DFT results

Na2PdS2 (Cmc21) by HSEsol => formation enthalpy -0.99 eV/atom
CsHg2AlF6 (Imma) by r²SCAN => formation enthalpy -2.70 eV/atom
Eu2RhPd (Pmma, no. 51) by r²SCAN => formation enthalpy -0.53 eV/atom
LiAuCl2 (P63/mmc, no. 194) by r2SCAN+rVV10 => formation enthalpy -1.20 eV/atom
Au2PbP2 (Cmcm, no. 63) by r2SCAN+rVV10 => formation enthalpy -0.16 eV/atom
GdAu2 (I4/mmm) by r²SCAN => formation enthalpy -0.85 eV/atom
Ra2CrNbO6 (Fm-3m, no. 225) by r2SCAN+U => formation enthalpy -2.98 eV/atom
ScZr4Cl5 (P-1, no. 2) by r2SCAN+D4 => formation enthalpy -1.62 eV/atom